| formula | system | functional | remark | energy of the transition state with respect to the separated reactants [eV] | activation energy from the adsorbed state [eV] | change in transition-state energy due to the inhibitor (inhibited − uninhibited, most favorable site on each) [eV] | final-state energy with products adsorbed, relative to reactants at infinite separation [eV] | energy of the separated products relative to the separated reactants [eV] |
|---|---|---|---|---|---|---|---|---|
| amorphous SiO2 with 4.1 OH per nm² | reaction O-H* + MoOF4 → O-MoOF3* + HF at a full inhibitor layer of (dimethylamino)trimethylsilane (bound by SiMe3(NMe2) + H* → SiC3H9* + C2H7N; 2.8 per nm²), less one molecule per cell,, 1.45 nm² cell | rev-vdW-DF2//r²SCAN+rVV10 | not checked against measurements; one patch of a glass that a learned potential made; the slab has a lower form | 0.32 | 0.95 | 0.76 | -0.38 | 0.23 |